First-principles data

Crystal & Method & Remark & Result & experimental value \\
\hline
P4/nmm AgLaOS(001) on a P2_13 ZrOS(100) substrate & r2SCAN+rVV10 with HSE06 band edges & - & VBM of AgLaOS relative to ZrOS 0.63 eV; CBM of AgLaOS relative to ZrOS -0.45 eV & - \\
Pbca HfO2(001) on Fd-3m C(100) & r2SCAN+rVV10 with HSE06 band edges & - & VBM of HfO2 relative to C -3.75 eV; CBM of HfO2 relative to C -3.04 eV & C on HfO2: Schottky barrier for electrons 2.05 eV (graphene contact); the interface of C with HfO2: valence band offset 2.6 eV (C's edge is the higher, 120 C ALD film on H-terminated diamond) \\
F-43m YNiSb(100) on Amm2 BaTiO3(100) & r2SCAN+rVV10 with HSE06 band edges & - & VBM of YNiSb relative to BaTiO3 3.42 eV; CBM of YNiSb relative to BaTiO3 0.30 eV & - \\
Pmc2_1 AlGaN2(100) [wurtzite (11-20)] on a P-3m1 Cs2PtC2(10-10) substrate & r2SCAN+rVV10 with HSE06 band edges & - & VBM of AlGaN2 relative to Cs2PtC2 -4.14 eV; CBM of AlGaN2 relative to Cs2PtC2 -1.26 eV & - \\
P63mc GaN(10-10) on I-42m Zr3GeO8(001) & r2SCAN+rVV10 with HSE06 band edges & - & VBM of GaN relative to Zr3GeO8 2.16 eV; CBM of GaN relative to Zr3GeO8 -0.35 eV & - \\
F-43m AlAs(100) on a F-43m CuBr(100) substrate, coincidence cell 2 & r2SCAN+rVV10 & not checked against measurements & VBM of AlAs relative to CuBr -1.03 eV; CBM of AlAs relative to CuBr -0.22 eV & - \\
F-43m AlAs(111)A on a F-43m GaAs(111)B substrate, coincidence cell 3 & r2SCAN+rVV10 with dielectric-dependent hybrid r2SCAN band edges & not checked against measurements & VBM of AlAs relative to GaAs -0.68 eV; CBM of AlAs relative to GaAs 0.21 eV & the interface of AlAs with GaAs: valence band offset 0.55 eV (GaAs's edge is the higher, at Γ point); the interface of GaAs with AlAs: conduction band offset 0.29 eV (AlAs's edge is the higher, 300 K) \\
I4/mmm SnF4(001) on a Pnma PrScO3(101) substrate & r2SCAN+rVV10 with HSE06 band edges & 4f levels left out & VBM of SnF4 relative to PrScO3 -3.56 eV; CBM of SnF4 relative to PrScO3 -4.08 eV & - \\
I4/mcm SrS2(112) on a P6_3/mmc LaSeF(10-12) substrate & r2SCAN+rVV10 with HSE06 band edges & - & VBM of SrS2 relative to LaSeF 1.33 eV; CBM of SrS2 relative to LaSeF 1.25 eV & - \\
F-43m SiGe(110) on a P-4m2 AlInP2(100) [zincblende (110)] substrate & r2SCAN+rVV10 with HSE06 band edges & not checked against measurements & VBM of SiGe relative to AlInP2 1.03 eV; CBM of SiGe relative to AlInP2 -0.15 eV & - \\
Pnma Ca2Ge(001) on an I4/mmm Ba2ZrS4(001) substrate & r2SCAN+rVV10 with HSE06 band edges & - & VBM of Ca2Ge relative to Ba2ZrS4 1.97 eV; CBM of Ca2Ge relative to Ba2ZrS4 1.31 eV & - \\
P2_1/c NdCuS2(001) on a P6_3mc CdS(11-20) substrate & r2SCAN+rVV10 with HSE06 band edges & 4f levels left out & VBM of NdCuS2 relative to CdS 1.03 eV; CBM of NdCuS2 relative to CdS 0.91 eV & - \\